| compound | space group | system | functional | remark | result |
|---|---|---|---|---|---|
| Nb2O5 | - | neutral Nb vacancy (5-fold site) in a sheet, 28-atom cell | PBEsol | - | thickness d from the bottommost to the topmost atom 7.891 Å; average outward breathing displacement of the defect's nearest neighbours 0.540 Å; largest atomic shift in the host crystal 2.228 Å |
| titanium(II) hydride (TiH2) | - | film with its surfaces parallel to the (111) planes, ~8 Å thick, outermost H replaced by I | PBE | - | thickness d from the bottommost to the topmost atom 9.339 Å; separation between a replacement atom and the closest atom in the rest of the thin film 2.715 Å |
| dibismuth tritelluride (Bi2Te3) | - | neutral vacant Te site (Va_Te) (3-fold site) in a sheet, calculated in a cell of 35 atoms | PBE | - | thickness d from the bottommost to the topmost atom 7.535 Å; average outward breathing displacement of the defect's nearest neighbours -0.082 Å; largest atomic shift in the host crystal 0.141 Å |
| Ge2PbC3 | - | In substituting for Ge (In_Ge) (4-fold site) in a sheet, in-plane strain εxx = εyy = +1.2%, 25% In | PBEsol | - | thickness d from the bottommost to the topmost atom 8.143 Å; mean distance between the dopant and its 4 nearest neighbours 2.124 Å; relative change in area per atom 0.000 % |
| BiSb3Se3Te3 | - | neutral vacant Se site (Va_Se) (next to 1 Bi and 5 Sb) in a sheet, calculated in a cell of 20 atoms | PBEsol | - | thickness d from the bottommost to the topmost atom 7.076 Å; average outward breathing displacement of the defect's nearest neighbours -0.130 Å; largest atomic shift in the host crystal 0.277 Å |
| nickel monohydride (NiH) | - | film with its surfaces parallel to the (001) planes, ~9 Å thick, outermost Ni replaced by Co | PBE | - | thickness d from the bottommost to the topmost atom 8.024 Å; separation between a replacement atom and the closest atom in the rest of the thin film 1.796 Å |
| Hf2Au | - | film with its surfaces parallel to the (110) planes, ~9 Å thick, outermost Au replaced by Cd | PBEsol | doubtful | thickness d from the bottommost to the topmost atom 8.108 Å |
| VCl3 | - | Mg substituting for V in a sheet, 12.5% Mg | PBEsol | - | thickness d from the bottommost to the topmost atom 2.765 Å; mean distance between the dopant and its 6 nearest neighbours 2.469 Å; relative change in area per atom 4.538 % |
| cupric telluride (CuTe) | - | Cl substituting for Te (Cl_Te) in a sheet, x_Cl = 12.5% | PBEsol | - | thickness d from the bottommost to the topmost atom 3.862 Å; mean distance between the dopant and its 4 nearest neighbours 2.452 Å; relative change in area per atom 0.866 % |
| gallium monosulfide (GaS) | - | neutral antisite S on the Ga sublattice (S_Ga) in a sheet, calculated in a cell of 36 atoms | PBE | - | thickness d from the bottommost to the topmost atom 5.307 Å; average outward breathing displacement of the defect's nearest neighbours 0.159 Å; largest atomic shift in the host crystal 0.607 Å |
| TiZrPTe2 | - | neutral antisite Te on the P sublattice (Te_P) in a sheet, calculated in a cell of 35 atoms | PBEsol | - | thickness d from the bottommost to the topmost atom 6.660 Å; average outward breathing displacement of the defect's nearest neighbours 0.252 Å; largest atomic shift in the host crystal 0.349 Å |
| BiSbS3 | - | neutral antisite Sb on the S sublattice (Sb_S) (next to 1 Bi and 2 Sb) in a sheet, calculated in a cell of 20 atoms | r²SCAN | - | thickness d from the bottommost to the topmost atom 6.961 Å; average outward breathing displacement of the defect's nearest neighbours -0.023 Å; largest atomic shift in the host crystal 0.135 Å |
| BiSbSeTe2 | - | neutral vacant Te site (Va_Te) (next to 3 Sb) in a sheet, calculated in a cell of 35 atoms | PBE | - | thickness d from the bottommost to the topmost atom 7.171 Å; average outward breathing displacement of the defect's nearest neighbours -0.056 Å; largest atomic shift in the host crystal 0.133 Å |
| Ga3Te2Se | - | Bi substituting for Se (Bi_Se) (site 1 of 2) in a sheet, x_Bi = 25% | PBEsol | - | thickness d from the bottommost to the topmost atom 5.510 Å; mean distance between the dopant and its 3 nearest neighbours 2.713 Å; relative change in area per atom -0.025 % |
| tin(II) oxide (SnO) | Pmn21, #31 | isolated sheet, 4-layer | r2SCAN+rVV10 | doubtful | thickness d from the bottommost to the topmost atom 19.97 Å |
| ordered W0.5Mo0.5Te2 | - | Br substituting for Te (Br_Te) (next to 2 Mo and 1 W) in a sheet, x_Br = 6.25% | PBEsol | - | thickness d from the bottommost to the topmost atom 3.722 Å; mean distance between the dopant and its 3 nearest neighbours 2.583 Å; relative change in area per atom -0.671 % |
| Sb2SSeTe | - | neutral vacant Te site (Va_Te) (3-fold site) in a sheet, calculated in a cell of 20 atoms | PBEsol | - | thickness d from the bottommost to the topmost atom 7.222 Å; average outward breathing displacement of the defect's nearest neighbours -0.093 Å; largest atomic shift in the host crystal 0.293 Å |
| molybdenum(IV) telluride (MoTe2) | - | neutral antisite Mo on the Te sublattice (Mo_Te) (site 1 of 2) in a sheet, calculated in a cell of 36 atoms | PBE | - | thickness d from the bottommost to the topmost atom 4.253 Å; average outward breathing displacement of the defect's nearest neighbours 0.023 Å; largest atomic shift in the host crystal 0.225 Å |
| MoReS4 | - | Bi substituting for Re (Bi_Re) in a sheet, in-plane strain εxx = εyy = +1.6%, 25% Bi | PBE | - | thickness d from the bottommost to the topmost atom 3.327 Å; mean distance between the dopant and its 6 nearest neighbours 2.728 Å; relative change in area per atom 0.000 % |
| HfZrTaS6 | - | neutral S vacancy (next to 1 Hf and 2 Zr) in a sheet, 27-atom cell | PBE | - | thickness d from the bottommost to the topmost atom 3.241 Å; average outward breathing displacement of the defect's nearest neighbours 0.370 Å; largest atomic shift in the host crystal 0.432 Å |
| Ge2PBr | - | neutral vacant Br site (Va_Br) in a sheet, in-plane strain εxx = εyy = +2%, 32 atoms per cell | PBEsol | - | thickness d from the bottommost to the topmost atom 8.345 Å; average outward breathing displacement of the defect's nearest neighbours -0.294 Å; largest atomic shift in the host crystal 0.464 Å |
| hafnium trisulphide (HfS3) | - | As substituting for S (As_S) (4-fold site) in a sheet, x_As = 8.33% | PBEsol | - | thickness d from the bottommost to the topmost atom 5.949 Å; mean distance between the dopant and its 4 nearest neighbours 2.711 Å; relative change in area per atom 0.054 % |
| moly disulfide (MoS2) | - | I substituting for S (I_S) in a sheet, x_I = 7.14% | r²SCAN | - | thickness d from the bottommost to the topmost atom 3.710 Å; mean distance between the dopant and its 3 nearest neighbours 2.867 Å; relative change in area per atom 1.747 % |
| titanium(IV) selenide (TiSe2) | - | neutral vacant Ti site (Va_Ti) in a sheet, calculated in a cell of 36 atoms | PBEsol | - | thickness d from the bottommost to the topmost atom 3.128 Å; average outward breathing displacement of the defect's nearest neighbours 0.015 Å; largest atomic shift in the host crystal 0.075 Å |